Compound & Symmetry & System & Theory & Remark & Result & observed \\
\hline
Pt3RhAl4 & Im-3m & - & PBEsol & doubtful: the cell and its end members may not have kept one structure & energy of mixing from RhAl and PtAl in the Pm-3m structure 15.56 meV/atom & - \\
TiW2NbSe8 & P-6m2 & indium replacing tungsten (InW), 12.5% In doping & HSE06 & - & density of states within about 0.4 eV of the Fermi level 0.320 states/eV per atom & - \\
MgMnPd14 & P4/mmm & neutral manganese antisite on the palladium site (MnPd) (site 1 of 5), simulation box of 32 atoms & r2SCAN & - & density of states within about 0.4 eV of the Fermi level 0.915 states/eV per atom; spin polarisation near the Fermi level -15.68 %; net spin moment of the cell 18.68 μB; largest spin moment on one atom 4.308 μB & - \\
TaNbMo2C2 & P3m1 & neutral C vacancy (next to 3 Mo and 3 Ta), 24-atom cell, from the pure elements & PBEsol & - & formation energy 2.55 eV & - \\
ZrSnS2Se2 & Cc & neutral missing sulfur atom (VS) (3-fold site), simulation box of 24 atoms & r2SCAN & - & mean outward shift of the defect site's first shell of neighbours 0.161 Å; largest shift of a host atom 0.479 Å & - \\
Zr4S2Se5Te & P3m1 & antimony replacing tellurium (SbTe), substitution level 1/4 & vdW-DF3-opt1 & - & density of states within about 0.4 eV of the Fermi level 0.220 states/eV per atom & - \\
YRh2As2 (100) & P4/nmm & film thickness 8.3 Å & r2SCAN+SOC & - & density of states within about 0.2 eV of the Fermi level 0.495 states/eV per atom & - \\
Sc5HfN6 & C2/m & (010) surface, 4.7 Å film & r2SCAN+SOC & doubtful: it includes the strain energy of another functional's geometry & surface energy 3.13 J/m² & - \\
Zr4NbCN4 & Cm & neutral missing zirconium atom (VZr) (site 1 of 4), simulation box of 30 atoms & r2SCAN+SOC & - & density of states within about 0.4 eV of the Fermi level 0.255 states/eV per atom & - \\
SrPdP (11-20) & P-6m2 & film thickness 10.2 Å & MS-PBEl & - & density of states within about 0.2 eV of the Fermi level 0.543 states/eV per atom & - \\
MnCoSn4 & C2/m & rhodium replacing cobalt (RhCo), substitution level 1/4 & r2SCAN & doubtful & density of states within about 0.4 eV of the Fermi level 0.384 states/eV per atom; spin polarisation near the Fermi level 1.00 %; net spin moment of the cell 0.390 μB; largest spin moment on one atom 3.974 μB & - \\
Cu11Al (10-10) & P-62m & film thickness 11.4 Å & PBEsol & - & surface energy 1.94 J/m² & - \\
cubic ZrV2O7 & Pa-3 & yttrium replacing zirconium (Y_Zr), substitution level 1/4 & PBEsol & - & substitution energy 2.28 eV & - \\
MgCd3SeTe3 & Amm2 & sulfur replacing selenium (SSe), substitution level 1/4 & HSE06 & doubtful: it includes the strain energy of another functional's geometry & substitution energy 0.16 eV & - \\
MnFeTi3O8 & Cm & - & r2SCAN & not the ground state & volume 11.1 Å³ per atom & - \\
1T-SnSe2 & P-3m1 & - & r2SCAN+D3(BJ) & - & lattice constant a 3.826 Å; lattice constant c 6.219 Å; density 5.828 g/cm³; mean distance to the nearest neighbour 2.712 Å; mean distance from Sn to its 6 nearest neighbours 2.712 Å & a = 3.811 Å (CdI2 type (C6)), density 6.01 g/cm³ (trigonal) \\